AlB2-type VB2 (P6/mmm), -1.6% uniaxial deformation along [1-100] | PBE | mean transverse strain: 0.297 %
Ba2ZrTiO6 (P4/mmm), +2.4% uniaxial deformation along [001] | PBEsol | mean transverse strain: -0.524 %
TaNbN2 (P-6m2), +1.2% uniaxial strain along [1-100] | PBE | mean transverse strain: -0.250 %
ScInN2 (P-6m2), +3.6% uniaxial deformation along [0001] | PBEsol | mean transverse strain: -0.872 %
BaK2S2 (P-3m1), +0.5% uniaxial strain along [11-20] | PBEsol | mean transverse strain: -0.173 %
TiNb2CN2 (I4mm), +0.8% uniaxial strain along [001] | PBE | mean transverse strain: -0.124 %
CoIr2Si6 (P-3m1), +2% uniaxial deformation along [1-100] | PBE | mean transverse strain: -0.747 %
CdZn2O3 (P63mc), +1.6% uniaxial strain along [0001] | PBEsol | mean transverse strain: -0.612 %
Nb3Mo3PtAl (R3), -2% uniaxial deformation along [0001] | PBE | mean transverse strain: 0.731 %
ScInAl2O6 (R3), -4.5% uniaxial deformation along [0001] | PBE | mean transverse strain: 0.801 %
Cd7S5Se2 (R3m), -1% uniaxial deformation along [1-100] | PBEsol | mean transverse strain: 0.363 %
Zn5S4Se (R3m), -2% uniaxial deformation along [0001] | PBEsol | mean transverse strain: 0.516 %
Ru4Ir3 (P3m1), +1.5% uniaxial deformation along [11-20] | PBEsol | mean transverse strain: -0.362 %
Zr3Si3N8 (R3), -0.5% uniaxial strain along [0001] | PBE | mean transverse strain: 0.151 %
δ-Al3Ni2, -0.8% uniaxial deformation along [0001] | PBE | mean transverse strain: 0.141 %
δ-WN, -1% uniaxial deformation along [1-100] | PBEsol | mean transverse strain: 0.255 %
W7Mo (P-4m2), -0.8% uniaxial strain along [001] | PBE | mean transverse strain: 0.163 %
InAlP2 (P-4m2), +2% uniaxial deformation along [001] | PBEsol | mean transverse strain: -0.678 %
ZrTaNb2N4 (P-6m2), +1.5% uniaxial deformation along [0001] | r2SCAN | mean transverse strain: -0.281 %
RbAgGeF6 (P3m1), -0.8% uniaxial strain along [0001] | PBE | mean transverse strain: 0.096 %
Ru2Ni2CuAl5 (P2/m), -1.2% uniaxial deformation along [001] | PBEsol (remark: doubtful) | mean transverse strain: 0.407 %
Al4P2AsSb (P-42m), -3.6% uniaxial strain along [110] | PBE | mean transverse strain: 0.867 %
Sr2FeO3Cl (P4/nmm), +3% uniaxial deformation along [110] | PBEsol | mean transverse strain: -0.805 %
SrCaAl2O6 (P4/mmm), +0.75% uniaxial deformation along [001] | PBE | mean transverse strain: -0.192 %